## ordered Ga0.875Al0.125Sb (Pmm2, orthorhombic), biaxially strained by -1.6% in the (001) plane
PET-MAD-S 1.6 (machine-learned potential) results
energy relative to the unstrained cell: 3.537 meV/atom
mean in-plane stress, positive in tension: -1.251 GPa

## GeS2 (germanium disulphide) (Ibam, orthorhombic), biaxially strained by -2.4% in the (001) plane
r2SCAN+D3(BJ) results
electron effective mass: 0.58 m_e

## PbMgS2 (P4/mmm, tetragonal)
PET-OMat-S (machine-learned potential) results
shear modulus (Hill average): 34.45 GPa
Young's modulus (Hill average): 86.42 GPa
elastic constant C11: 101.5 GPa
elastic constant C12: 54.39 GPa
elastic constant C13: 20.08 GPa
elastic constant C33: 135.8 GPa

## WVN2Se2 (P4/mmm, tetragonal), biaxially strained by -3% in the (001) plane
PBE+D3(BJ) results
lattice constant a: 3.909 Å
lattice constant c: 5.276 Å
density: 8.668 g/cm³
mean distance to the nearest neighbour: 2.182 Å
shortest distance from Se to its first shell of neighbours: 2.638 Å
longest distance from Se to its first shell of neighbours: 2.764 Å

## Ti2PbBaO6 (Cm, monoclinic)
HSE06 results
theoretical smallest direct gap: 3.772 eV

## ordered MoSe1.5Te0.5 (Imm2, orthorhombic)
r2SCAN+rVV10 results
remark: doubtful: it includes the strain energy of another functional's geometry
formation energy: -0.62 eV/atom

## PbSnS2 (R-3m), +1.5% biaxial strain in the (11-20) plane, other dimensions held
LDA results
energy relative to the unstrained cell: 4.904 meV/atom
mean in-plane stress, positive in tension: 2.134 GPa

## MnPS3 (C2/m), +1.6% biaxial strain in the (001) plane
PBE results
magnetic moment: 0.00 μB/atom